crystal	case	functional	remark	E_a from the adsorbed reactant [eV]
elementary step Rh(CH2CHCH2)(CO)2* → Rh(CH2CHCH2)(CO)* + CO* on Rh(211) in the presence of 7.5 preadsorbed CO per nm²	1.07 nm² cell	rev-vdW-DF2	this method missed its lab check on clean surfaces' barriers; the layer rearranges into a higher form than its reference, and a lower one may exist	0.50